Calculated properties

[PBEsol ΔSCF on r2SCAN+rVV10 geometries] clean NiSi(010) (Pnma setting, b the shortest axis), surface Ni atom (bonded to H and 5 Si, and to Ge of the adsorbate; 0.2 Å above the adsorbate-free surface's top heavy atom) beside reacted GeH4 (split into GeH3 (on Ni and Si) and H (on Si)), coverage 0.89 per nm² (remark: its lab check passed, but had no case like this; the thin slab distorts; the surface is metastable, as it has a lower form; other products may be lower): Ni 2p3/2 binding energy shift relative to the substrate peak = -0.56 eV